Simulation summary

Compound, Case, Theory, Remark, Result
N vacancy near the interface of Si3N4 deposited on the polar faces of GaN, "interface 1: Ga-polar GaN(0001) against Si3N4, site 1.4 Å into GaN with 4 Ga neighbours", TASK, one site in one model; a lower state of another sort isn't counted; the same calculation in HSE06 missed its lab check, thermodynamic charge transition level ε(0/-1) referenced to the GaN valence band maximum 2.79 eV
"vacant Al site close to the coherent, pseudomorphic Al0.25Ga0.75N/GaN(0001) interface", "interface 1 (Ga-polar (0001) GaN vs Al0.25Ga0.75N), 1.6 Å into Al0.25Ga0.75N, 4 N nearest neighbours", TASK, one site in one model; the same calculation in HSE06 missed its lab check, thermodynamic charge transition level ε(0/-1) referenced to the GaN valence band maximum 0.94 eV; thermodynamic charge transition level ε(-1/-2) referenced to the GaN valence band maximum 1.31 eV; thermodynamic charge transition level ε(-2/-3) referenced to the GaN valence band maximum 1.67 eV
an N vacancy near the interface of SiO2 on the polar faces of GaN, "1.3 Å into the GaN from interface 1, the Ga face, (0001), of GaN against SiO2", HISS, one site in one model; the defect moves or rebonds away from this site; includes a wider rearrangement of the stack; an unsure charge correction; the same calculation in HSE06 missed its lab check, thermodynamic charge transition level ε(+3/+1) referenced to the GaN valence band maximum 2.49 eV
Si on Ga's site with added H near the interface of Al2O3 on GaN(0001), "depth 3.5 Å in the GaN, Ga-polar (0001) face against Al2O3, interface 1", HISS, one site in one model; a metastable level in HSE06; the passivant doesn't stay bonded at the defect; the same calculation in HSE06 missed its lab check, thermodynamic charge transition level ε(+1/0) referenced to the GaN valence band maximum 1.82 eV
oxygen vacancy near the interface of (0001)-oriented GaN with HfO2, "1.5 Å inside the a-HfO2 layer, measured from interface 2 with the N-face (000-1) of GaN, site bonded to 3 Hf atoms", TASK, one site in one model; the defect moves or rebonds away from this site; the same calculation in HSE06 missed its lab check, thermodynamic charge transition level ε(+1/0) referenced to the GaN valence band maximum 1.94 eV
a Ga vacancy near the interface of pseudomorphic Al0.5Ga0.5N on GaN(0001), "1.0 Å into the GaN from interface 1, the Ga face, (0001), of GaN against Al0.5Ga0.5N, at a site bonded to 4 N", HISS, one site in one model; a metastable level in HSE06; a broken-symmetry spin state; the same calculation in HSE06 missed its lab check, thermodynamic charge transition level ε(+1/0) referenced to the GaN valence band maximum 1.25 eV
interstitial O near the interface of Al2SiO5 on GaN(0001), "4.6 Å into the amorphous Al2SiO5 from interface 2, the N face, (000-1), of GaN against Al2SiO5, bonded to 2 Al + 1 O at charge 0, bonded to 2 Al at charge -2", TASK, one site in one model; a metastable level in HSE06; includes a wider rearrangement of the stack; the defect moves or rebonds away from this site; its depth differs with its charge; the same calculation in HSE06 missed its lab check, thermodynamic charge transition level ε(-1/-2) referenced to the GaN valence band maximum 0.12 eV